{"compound": "CdPt2Al", "space_group": "P4/mmm", "system": "on the lattice of MgPt2Al", "method": "r²SCAN", "bulk modulus K [GPa]": 225}
{"compound": "Ni₆Cu₅Al", "space_group": "Immm, #71", "method": "PET-OMat-S (machine-learned potential)", "bulk modulus K [GPa]": 174}